Calculations on Zn2SnSeS3 (space group Cm) with PBEsol (remark: without LO-TO splitting) yield a highest optical phonon frequency at Γ of 334 cm^-1.
With HLE16, we obtain for monoclinic S5 Se1 Sn2 Ti1 (space group Cm, no. 8) (remark: doubtful) a relative permittivity ε$_r$ (electronic contribution, averaged over directions) of 9.747 and a static refractive index n(0) averaged over directions of 3.122.
Calculations on orthorhombic Ge1 O4 Si1 (space group Cmmm, no. 65) with RPA@r²SCAN yield a formation enthalpy of -2.4 eV/atom.
With HSE06, we obtain for Cs2CaH4 (space group I4/mmm) a calculated VBM–CBM gap of 4.1 eV.
With GAM, we obtain for InGa3AsBi3 (space group Amm2) a volume of 35 Å^3/atom.
With HSE06, we obtain for rhombohedral Cd4 Hg1 S1 Se4 (space group R3m, no. 160) a calculated VBM–CBM gap of 0.9 eV.
Calculations on ScMnPb (space group P63/mmc) with LDA yield a density of states within about 0.4 eV of the Fermi energy of 0.976 states/eV per atom, a spin polarisation of the electronic states near the Fermi level of -46.56 % and a max. atomic spin moment m$_s$ of 2.814 Bohr magnetons.
With PET-OMat-S (machine-learned potential), we obtain for Eu4Pt (space group P2/m) a bulk elastic modulus of 18 GPa.
With PET-MAD-S 1.6 (machine-learned potential), we obtain for GeSi9C2 (space group Pmm2) (+1.6% uniaxial strain along [100]) (remark: without LO-TO splitting) a highest optical phonon frequency at Γ of 652 cm^-1.
Calculations on LiZnAs (space group P63/mmc) with PBEsol yield a m$_e$* of 0.09 mₑ.
Calculations on monoclinic Pt1 S1 Se1 (space group C2/m, no. 12) (under biaxial strain of +1.2% in the (100) plane) with r²SCAN+D3(BJ) (remark: without LO-TO splitting) yield a highest optical phonon frequency at Γ of 333 cm^-1.
Calculations on trigonal N1 O1 P1 Th2 (space group P3m1, no. 156) with SevenNet-0 (machine-learned potential) yield a formation enthalpy of -2.4 eV/atom.